DFT results

The reaction O-H* + SiH2Me2 → O-SiHMe2* + H2 (first ligand exchange) on hydroxylated α-cristobalite SiO2(101) (single silanols, 4.9 OH/nm²) (simulation cell of area 1.63 nm²) was studied in transition-state theory on rev-vdW-DF2//r²SCAN+rVV10 (remark: r2SCAN+rVV10 missed its lab check on barriers), where its log10 of the number of barrier crossings per second per free site from the gas at 1 Torr and 100 °C equals -14.0, its log10 of the number of barrier crossings per second per free site from the gas at 1 Torr and 200 °C equals -10.8, its log10 of the number of barrier crossings per second per free site from the gas at 1 Torr and 300 °C equals -8.6, its log10 of the number of barrier crossings per second per free site from the gas at 1 Torr and 400 °C equals -7.1, its log10 of the rate constant (s⁻¹) for reaction from the adsorbed state at 100 °C equals -7.4 and its log10 of the rate constant (s⁻¹) for reaction from the adsorbed state at 200 °C equals -3.3.
The etch step (*Ge)GeH3 + HF(g) → *GeH + GeH3F(g) (HF breaking the last Ge-Ge back bond) on Ge(111) with a monolayer of H (one on each outermost Ge atom) (in-plane cell area of 1.25 nm²) was studied in transition-state theory on RPBE//r²SCAN+rVV10 (remark: r2SCAN+rVV10 missed its lab check on barriers), where its decadic logarithm of the barrier-crossing frequency per vacant site in s⁻¹ from the gas at 1 Torr and 25 °C equals -26.2, its decadic logarithm of the barrier-crossing frequency per vacant site in s⁻¹ from the gas at 1 Torr and 250 °C equals -13.8 and its decadic logarithm of the barrier-crossing frequency per vacant site in s⁻¹ from the gas at 1 Torr and 600 °C equals -7.2.
Within transition-state theory on HSE06-D3(BJ)//r²SCAN+rVV10 with a ωB97M-V cluster correction, the etch step (*N)3SiF + HCl(g) → (*N)2SiClF + *NH (HCl breaking the Si-N back bond) on a-Si3N4 surface at coverages of 4.3 nm⁻² for NH2 and 4.3 nm⁻² for NH (at the silicon atom that originally has one 1.61 Å Si-F bond and 1.74, 1.74 and 1.75 Å Si-N bonds, losing the 1.74 Å bond, 1.16 nm² per cell) (remark: r2SCAN+rVV10 missed its lab check on barriers; a higher saddle may lie on the way; its edge-sharing tetrahedra may be unusually reactive; one patch of a glass that a learned potential made; one site of one small amorphous model; the saddle covers only a later part of the step; the surface is metastable, as it has a lower form) is found to have a decadic logarithm of the barrier-crossing frequency per vacant site in s⁻¹ from the gas at 1 Torr and 250 °C of -11.7 and a decadic logarithm of the barrier-crossing frequency per vacant site in s⁻¹ from the gas at 1 Torr and 600 °C of -6.1.
The reaction GeH3CH3(g) → GeH2CH3* + H* (dissociative adsorption) at neighbouring atoms of two dimers in one row (bare Si and bare Si) on Si(001)-(2×1):H surface, apart from the reacting sites (surface supercell of 2.36 nm²) was studied in transition-state theory on HSE06-D3(BJ)//r²SCAN+rVV10 (remark: r2SCAN+rVV10 missed its lab check on barriers), where its log10 of the number of barrier crossings per second per free site from the gas at 1 Torr, 400 °C equals 4.2, its log10 of the number of barrier crossings per second per free site from the gas at 1 Torr, 600 °C equals 3.7, its log10 of the number of barrier crossings per second per free site from the gas at 1 Torr, 800 °C equals 3.5, its log10 of the number of barrier crossings per second per free site from the gas at 1 Torr, 1000 °C equals 3.3, its log10 of the rate constant in s⁻¹ from the adsorbed state at 400 °C equals 11.3 and its log10 of the rate constant in s⁻¹ from the adsorbed state at 600 °C equals 11.4.